At the PBEsol level, the AuHf4S8(001) surface (F-43m) (15.6 Å thick film) shows a mean density of states in a window of roughly ±0.2 eV centred on EF of 0.297 states/eV per atom.
At the LDA level, NiCoZr2 (P21/m) shows a mean density of states in a window of roughly ±0.2 eV centred on EF of 0.845 states/eV per atom.
At the r2SCAN level, the AlFeGe(001) surface (P4/nmm) (21.9 Å thick film) shows a mean density of states in a window of roughly ±0.2 eV centred on EF of 0.497 states/eV per atom.
According to HSE06, the Rh2IrTa3(101) surface (P4/mmm) (11.0 Å thick film) has a mean density of states in a window of roughly ±0.2 eV centred on EF of 0.511 states/eV per atom.
At the vdW-DF-C09 level, the RhIr4(10-11) surface (R-3m) (9.3 Å thick film) shows a mean density of states in a window of roughly ±0.2 eV centred on EF of 1.255 states/eV per atom.
At the HISS level, CoScC2 (P4/nmm) shows a mean density of states in a window of roughly ±0.2 eV centred on EF of 0.082 states/eV per atom.
At the LDA level, the AlZn3Y4(10-10) surface (R-3m) (7.2 Å thick film) shows a mean density of states in a window of roughly ±0.2 eV centred on EF of 1.054 states/eV per atom.
At the r2SCAN+SOC level, the Os2B3(10-10) surface (P63/mmc) (5.1 Å thick film) (remark: doubtful) shows a mean density of states in a window of roughly ±0.2 eV centred on EF of 0.403 states/eV per atom.
According to PBEsol, In5Sr (P6/mmm) has a mean density of states in a window of roughly ±0.2 eV centred on EF of 0.486 states/eV per atom.
According to LDA, a slab cut parallel to the (110) plane of ordered Sr0.5Ca0.5Ag (approximately 11 Å thick) has a mean density of states in a window of roughly ±0.2 eV centred on EF of 0.668 states/eV per atom.
According to r2SCAN+SOC, the CuPd3Pt2(110) surface (P4/mmm) (3.9 Å thick film) (remark: doubtful) has a mean density of states in a window of roughly ±0.2 eV centred on EF of 1.278 states/eV per atom.
At the PBEsol level, the InCuPdTi(110) surface (F-43m) (11.1 Å thick film) shows a mean density of states in a window of roughly ±0.2 eV centred on EF of 0.788 states/eV per atom.
According to r2SCAN+rVV10, the RuCoP2(001) surface (P21/m) (5.8 Å thick film) (remark: doubtful) has a mean density of states in a window of roughly ±0.2 eV centred on EF of 0.723 states/eV per atom.
At the r2SCAN level, Mo2Ta2C3 (C2/m) shows a mean density of states in a window of roughly ±0.2 eV centred on EF of 0.388 states/eV per atom.
According to HSE06, the (110) surface of MnCo5 (P4/mmm) (10.3 Å film) (remark: doubtful) has a mean density of states in a window of roughly ±0.2 eV centred on EF of 0.283 states/eV per atom.
At the HSE06 level, Al5CuCo2Ru2 (P4/mmm) (remark: doubtful) shows a mean density of states in a window of roughly ±0.2 eV centred on EF of 0.188 states/eV per atom.